Calculated properties

Compound & System & Method & Remark & Result \\
\hline
thermal-mode ALD of Mo₃Si, step 1 MoI₄, step 2 SiH₄, on the Si-terminated Mo₃Si(110) growth surface & doses: 10 Pa for 2 s then 100 Pa for 10 s, with 5 s purges & a mean-field microkinetic model on r2SCAN+rVV10//rev-vdW-DF2 (worse than guessing on published processes) & this model missed its lab check; growth from the precursor alone may be false; some by-products' volatility is assumed; unlimited, CVD-like growth from an endless supply of gas, off the film's composition, with solid MoI2 favoured; the amount may depend on the film's assumed reach & net Mo growth per cycle (300 °C) 26 atoms/nm²; net Si growth per cycle (300 °C) 51 atoms/nm² \\
thermal ALD of Mo on Mo(110) from Mo(PhEt)2, then O2, then CH3OH & doses: 10 Pa for 2 s then 100 Pa for 10 s then 100 Pa for 10 s, with 5 s purges, PhEt: ethylbenzene & a mean-field microkinetic model on r2SCAN+rVV10//rev-vdW-DF2 (worse than guessing on published processes) & this model missed its lab check; the model has no sink for the precursor's carbon, so any that stays limits growth; saturation is unsure, as dense layers rebuild the surface; no growth of Mo; that may be false, as this functional puts deposition too far uphill & net Mo growth per cycle (400 °C) 0.043 atoms/nm² \\
thermal ALD of MoSi₂ with MoF₆ precursor followed by Si₂H₆ co-reactant on MoSi₂(101̄1) (hexagonal phase, Si termination) & doses: 10 Pa for 2 s then 100 Pa for 10 s, with 5 s purges & a mean-field microkinetic model on optB88-vdW//rev-vdW-DF2 (worse than guessing on published processes) & this model missed its lab check; some by-products' volatility is assumed; saturation is unsure, as dense layers rebuild the surface; self-limited growth; the amount may depend on the film's assumed reach & net Mo growth per cycle (200 °C) 9.3 atoms/nm²; net Si growth per cycle (200 °C) 18 atoms/nm²; net Mo growth per cycle (300 °C) 13 atoms/nm²; net Si growth per cycle (300 °C) 26 atoms/nm²; net Mo growth per cycle (400 °C) 15 atoms/nm²; net Si growth per cycle (400 °C) 30 atoms/nm² \\